Calculated properties

crystal & symmetry & system & theory & remark & result \\
\hline
gaseous CHCl & - & name: chloromethylene & binary-encounter-Bethe (BEB) theory on Hartree-Fock orbitals with an ωB97M-V threshold & not checked against measurements; a ground state's spin is unsure & total cross section for ionization by electron impact at 70 eV 5.48 Å²; total cross section for ionization by electron impact at 100 eV 5.29 Å²; total cross section for ionization by electron impact at 200 eV 4.13 Å²; total cross section for ionization by electron impact at 500 eV 2.38 Å²; total cross section for ionization by electron impact at 1000 eV 1.43 Å² \\
gaseous PdCpF & - & name: (cyclopentadienyl)fluoropalladium & ωB97X-D3(BJ) & a ground state's spin is unsure & ZPE correction 2.321 eV \\
polar o-HfO2 co-doped on the cation sublattice with Y (12.5%) and Nb (12.5%) & - & cell and ions relaxed to zero stress, single Hf24Y4Nb4O64 SQS cell, single-domain state, 1 along the long axis, 3 along P measured from the fluorite phase & HSE06 hybrid DFT & not checked against measurements & second-order elastic constant C44 89 GPa; second-order elastic constant C55 74 GPa; second-order elastic constant C66 118 GPa \\
alpha-quartz SiO2 & P3221 & Sr on Si's site & DD-RSH-CAM & this charge state isn't settled & dNN(Sr–O) at q = 0 2.25 Å; Δr(Sr) from the lattice site, q = 0 1.54 Å; dNN(Sr–O) at q = -1 2.18 Å; Δr(Sr) from the lattice site, q = -1 1.40 Å; dNN(Sr–O) at q = -2 2.23 Å; Δr(Sr) from the lattice site, q = -2 0.36 Å \\
baddeleyite-type HfO2 & - & Ag_Hf, spin state with total moment 1 μB for defect charge 0 and 0 μB for defect charge -1 & HISS & one charge is never the lowest (negative U); such values missed their lab check & full width at half maximum of the emission band at 0 K for electron capture at charge 0 0.57 eV \\
the gas-phase dissociation InEtCl → InCl + C2H5 & - & - & PBE0-D3(BJ)//ωB97X-D3(BJ) & not checked against measurements & BDE at 0 K 0.46 eV \\
amorphous Ta2O5 with 4.7 OH per nm² & - & bis(ethylbenzene)molybdenum adsorbed, 1.27 nm² cell & r2SCAN+rVV10 & not checked against measurements; crowded by its periodic images; one patch of a glass that a learned potential made; the slab has a lower form & adsorption energy of the intact molecule, negative when bound -1.41 eV \\
clean NiSi(010) (Pnma setting, b the shortest axis) & - & Cl atom (bonded to Sn, and to Si of the surface; one of 2 alike) of intact adsorbed SnCl4, surface coverage 0.89 nm⁻² & r2SCAN+rVV10 & the thin slab distorts; the surface is metastable, as it has a lower form; partly dissociated, with a bond stretched by over 18%; at best metastable, as a reacted form is lower & bond distance R(Cl–Sn) 2.80 Å; Cl(adsorbate)-Si(surface) bond distance 2.20 Å; vertical offset Δz from the highest non-H atom of the pre-adsorption surface 2.1 Å \\
polar o-ZrO2 co-doped on the cation sublattice with Y (6.25%) and Ta (6.25%) & - & (001) layer under equibiaxial strain of -2%, one Zr28Y2Ta2O64 special quasi-random cell, domain-wall-free switching through Pbcm with oxygen displaced across the cation layers & r2SCAN+rVV10 & not checked against measurements & energy barrier for polarization reversal 116.1 meV per formula unit; total energy change on polarization reversal with the dopant configuration frozen -0.3 meV per formula unit; spontaneous polarisation along c, taken as half the switched charge 65.0 μC/cm² \\
amorphous In-Ga-Zn-O (In:Ga:Zn = 10:1:1) & - & O atom (bonded to 3 In and 1 Zn at 2.07 to 2.30 Å), defect-free, melt-quenched sample 3 & LAK on r2SCAN geometries & such values missed their lab check; a learned potential made the glass & C_Q(¹⁷O) 3.80 MHz \\
Ru & Fm-3m & Os replacing Ru at the coherent twin interface with (111) twin plane & RPBE on r2SCAN geometries & not checked against measurements & E_seg at the site nearest the fault plane, negative for binding -0.023 eV \\
GaN with 4.17% cation-site B doping in the layered-hexagonal (h-BN-type) phase, layers held planar & - & fully relaxed Ga46B2N48 supercell, one special quasi-random structure & HSE06 on r2SCAN+rVV10 geometries & this method missed its lab check & theoretical band-gap energy (counting any defect levels) 2.95 eV \\
protonolysis reaction IrCl3(g) + CH3OH(g) → Ir(CH3O)Cl2(g) + HCl(g) & - & - & r2SCAN-D4//ωB97X-D3(BJ) & the same calculation in ωB97M-V missed its lab check on transition metals' reaction enthalpies; a ground state's spin is unsure; strong spin-orbit coupling is left out & reaction enthalpy ΔHr (298 K) 24.2 kJ mol⁻¹ \\
a-Al2O3 with an OH site density of 7.2 sites/nm² & - & reaction O-H* + Ru(EtCp)2 → O-Ru(EtCp)* + EtCpH (Ru(EtCp)2 = bis(ethylcyclopentadienyl)ruthenium), 1.11 nm² supercell, gas pressure 10 Pa & transition-state theory on r2SCAN+rVV10 & this method missed its lab check on sticking probabilities; includes a surface proton's move; one patch of a glass that a learned potential made; the slab has a lower form & log10 of the site-normalised net rate (s⁻¹) at 150 °C, parallel reactions not considered -13.5; log10 of the site-normalised net rate (s⁻¹) at 250 °C, parallel reactions not considered -11.3; log10 of the site-normalised net rate (s⁻¹) at 350 °C, parallel reactions not considered -9.8; log10 of the site-normalised net rate (s⁻¹) at 450 °C, parallel reactions not considered -8.8 \\
Cu & Fm-3m & biaxial tension, εxx = εyy, σzz = 0, z ⊥ (110) & RPBE & not checked against measurements; in r2SCAN an instability sets in before the peak & theoretical strength σth under biaxial loading (first maximum of true stress vs. strain) 19.0 GPa; biaxial engineering strain at peak stress 20 % \\
amorphous Ga-Zn oxide (Ga:Zn = 5:1) & - & Ga atom (bonded to 4 O at 1.82 to 1.86 Å) (the lower in coupling of 2 such), defect-free, quenched sample 2 & r2SCAN with semicore states & such values missed their lab check; a learned potential made the glass; the sign means little, as η is near 1 & ⁷¹Ga quadrupolar coupling constant C_Q -15.4 MHz \\
non-defect In-O bond near the interface of a-InGaZn4O7 covered by a-Al2O3 & - & 2.0 Å into the amorphous InGaZn4O7 from interface 2, total charge 0, reaction: In-O + H2O → In-OH + H-O & r2SCAN meta-GGA & one path at one site in one model; not checked against measurements & EIS − E(site⁰) − E(H2O, gas) 0.14 eV; final-state energy on the reaction path, measured from the unreacted neutral site and isolated H2O 0.31 eV \\
titanium-doped o-Hf0.5Zr0.5O2 (Pbcn), dopant content 6.25% of cation sites & - & in-plane cell vectors of the polar phase's (001) plane scaled by 0% biaxial strain, own orientation of lowest energy, one special quasi-random Hf15Zr15Ti2O64 cell & HSE06 on r2SCAN+rVV10 geometries & not checked against measurements & theoretical band-gap energy (counting any defect levels) 5.12 eV \\
random wurtzite Al0.917Sc0.083N alloy & - & - & r2SCAN meta-GGA & - & average net atomic charge of Al from Bader analysis 2.50 e; average net atomic charge of Sc from Bader analysis 1.89 e; average net atomic charge of N from Bader analysis -2.45 e \\
amorphous In-Ga-Zn-O (In:Ga:Zn = 3:1:2) & - & In atom (bonded to 6 O; 3.98 Å from the defect) at an O vacancy (charge 0; the missing O was bonded to 1 In, 1 Ga and 2 Zn; nearest metals Ga at 1.7 Å, Zn at 1.8 Å, Zn at 1.9 Å, In at 2.6 Å and Ga at 3.3 Å) & r2SCAN meta-GGA & not checked against measurements; a learned potential made the glass; with the core hole its sign may differ & initial-state In 1s core-level binding energy shift relative to the In average in the defect-free film -0.10 eV; initial-state contribution to the In 1s binding energy shift, referenced to the same atom with no defect present 0.04 eV \\
H on O's site in a stack of monoclinic HfO2(010) between Pt(111) electrodes & - & 1.7 Å from the electrode's outer plane at interface 1, at a site bonded to 2 Hf + 1 Pt, 9.4×10¹³ per cm² & LAK & one site in one model; run without spin & number of electrons transferred from the defect to the electrode (Bader) 0.72; Bader charge of the H atom -0.21 e \\
aqueous ligand substitution [NbO(OH)3(H2O)2] + NH2OH → [NbO(NH2OH)(OH)3(H2O)] + H2O & - & ligand, in any protonation state: hydroxylamine & PBE0-D3(BJ)/SMD//B3LYP-D4 with no outer waters & not checked against measurements, and ωB97M-V/SMD's mean absolute error on binding constants is 8.1 log units & logarithmic equilibrium constant log K at 25 °C 4.0 \\
the aqueous cleavage of the Si-Si bond of SiH(NH2)2-SiH3 (a cluster model of silicon-rich nitride) by OH⁻ & - & 3 further explicit waters, etchant at 1 mol/L, associative path & PBE0-D3(BJ)/SMD//B3LYP-D4 & this method missed its lab check; the change with temperature is unreliable & common logarithm of the transition-state theory (TST) rate per bond per second in 1 molar etchant at 80 °C 4.5 \\
gaseous CoCl2(OMe2) & - & - & PBE0-D3(BJ) & - & Co-Cl bond distance, center to ligand 2.151 Å; Co-O bond distance, center to ligand 2.037 Å; IAO partial charge of the central Co atom 1.22 e; atoms-in-molecules (AIM) charge of the central Co atom 1.22 e \\